First-principles data

| Compound | Space group | Functional | Result |
|---|---|---|---|
| cubic ordered Ti0.5Zr0.5Al2 | F-43m | r2SCAN meta-GGA | theoretical density 4.088 g/cm³; nearest-neighbor distance averaged over all atoms 2.756 Å; unit-cell parameter a 7.376 Å; ⟨d_NN⟩ (Ti site, 16-fold coordination) 3.092 Å |
| tetragonal Cd3SeTe2 | I4/mmm | DFT (PBEsol) | theoretical density 7.263 g/cm³; nearest-neighbor distance averaged over all atoms 2.869 Å; unit-cell parameter a 4.153 Å; cell parameter along the c axis 17.80 Å; ⟨d_NN⟩ (Cd site, 6-fold coordination) 2.948 Å |
| tetragonal ZrMnPd6 | P4/mmm | DFT (PBEsol) | theoretical density 10.86 g/cm³; nearest-neighbor distance averaged over all atoms 2.748 Å; unit-cell parameter a 3.921 Å; cell parameter along the c axis 7.808 Å; ⟨d_NN⟩ (Zr site, 12-fold coordination) 2.786 Å |
| rhombohedral Y2SSe2 | R3m | r2SCAN+D3(BJ) | theoretical density 4.476 g/cm³; nearest-neighbor distance averaged over all atoms 2.747 Å; unit-cell parameter a 4.091 Å; cell parameter along the c axis 28.25 Å; ⟨d_NN⟩ (Y site, 6-fold coordination) 2.850 Å |